Crystal & Symmetry & Theory & Result & expt. \\
\hline
leiteite (zinc metaarsenite) & - & r²SCAN+D4 & ρ$_{calc}$ 4.66 g/cm^3; decomposition energy ΔE$_{d}$ (compound minus competing phases) -14 meV/atom & density = 4.62 g/cm³ (leiteite, single crystal) \\
Pr$_{2}$Ni$_{2}$Sn & Immm & DFT-r2SCAN & ρ$_{calc}$ 7.89 g/cm^3; decomposition energy ΔE$_{d}$ (compound minus competing phases) 48 meV/atom; D(E$_{F}$) 0.66 per eV per atom & - \\
CsLiY$_{2}$O$_{4}$ & P6$_{3}$mc & DFT-r2SCAN & ρ$_{calc}$ 4.99 g/cm^3; atomisation energy per atom 5.71 eV atom⁻¹ & - \\
AlVMoO$_{7}$ & P2$_{1}$ & DFT-r2SCAN & ρ$_{calc}$ 3.18 g/cm^3; decomposition energy ΔE$_{d}$ (compound minus competing phases) 48 meV/atom; atomisation energy per atom 5.87 eV atom⁻¹ & - \\
CuI & P4/nmm & r²SCAN+D4 & ρ$_{calc}$ 5.96 g/cm^3; decomposition energy ΔE$_{d}$ (compound minus competing phases) 32 meV/atom & CuI (marshite, F-43m): density = 5.63 g/cm³ \\
Cs$_{3}$TeI & P2$_{1}$/m & r²SCAN+rVV10 & ρ$_{calc}$ 3.89 g/cm^3; decomposition energy ΔE$_{d}$ (compound minus competing phases) 59 meV/atom; atomisation energy per atom 2.67 eV atom⁻¹ & - \\
Rb2Cd2O3 & C2/m & r²SCAN+rVV10 & ρ$_{calc}$ 5.36 g/cm^3; decomposition energy ΔE$_{d}$ (compound minus competing phases) 22 meV/atom; atomisation energy per atom 3.12 eV atom⁻¹ & - \\
CaLa2TiO6 & R-3 & DFT-r2SCAN & ρ$_{calc}$ 5.64 g/cm^3; decomposition energy ΔE$_{d}$ (compound minus competing phases) 32 meV/atom; atomisation energy per atom 6.72 eV atom⁻¹ & - \\
BaSrCaF$_{6}$ & P3m1 & DFT-r2SCAN & ρ$_{calc}$ 4.25 g/cm^3; decomposition energy ΔE$_{d}$ (compound minus competing phases) 39 meV/atom; atomisation energy per atom 5.43 eV atom⁻¹ & - \\
beryllium aluminate (BeAl$_{2}$O$_{4}$) & Fd$\bar{3}$m & DFT-r2SCAN & ρ$_{calc}$ 3.71 g/cm^3; decomposition energy ΔE$_{d}$ (compound minus competing phases) 54 meV/atom; atomisation energy per atom 6.37 eV atom⁻¹ & BeAl2O4 (chrysoberyl, Pnma): density = 3.73 g/cm³ (alexandrite variety) \\
rubidium hydroxide (RbOH) & Pnma & DFT-r2SCAN & ρ$_{calc}$ 3.39 g/cm^3; atomisation energy per atom 3.37 eV atom⁻¹ & RbOH (orthorhombic): density = 3.2 g/cm³ (298 K) \\
CsIr2Sb2 & I4/mmm & DFT-r2SCAN & ρ$_{calc}$ 9.01 g/cm^3; decomposition energy ΔE$_{d}$ (compound minus competing phases) -18 meV/atom; atomisation energy per atom 4.40 eV atom⁻¹; D(E$_{F}$) 0.28 per eV per atom & - \\
AlWReO8 & P3m1 & DFT-r2SCAN & ρ$_{calc}$ 5.36 g/cm^3; decomposition energy ΔE$_{d}$ (compound minus competing phases) 18 meV/atom; atomisation energy per atom 6.07 eV atom⁻¹ & - \\
In$_{3}$Hf$_{4}$N$_{3}$ & R$\bar{3}$m & DFT-r2SCAN & ρ$_{calc}$ 11.29 g/cm^3; decomposition energy ΔE$_{d}$ (compound minus competing phases) 62 meV/atom; atomisation energy per atom 5.88 eV atom⁻¹; D(E$_{F}$) 0.27 per eV per atom & - \\
B2 ScPt & Pm-3m & r²SCAN+rVV10 & ρ$_{calc}$ 11.37 g/cm^3; atomisation energy per atom 6.46 eV atom⁻¹; D(E$_{F}$) 0.54 per eV per atom & - \\
Rb$_{2}$Si$_{5}$O$_{11}$ & C2 & r²SCAN+rVV10 & ρ$_{calc}$ 2.70 g/cm^3; decomposition energy ΔE$_{d}$ (compound minus competing phases) 51 meV/atom; atomisation energy per atom 6.05 eV atom⁻¹ & - \\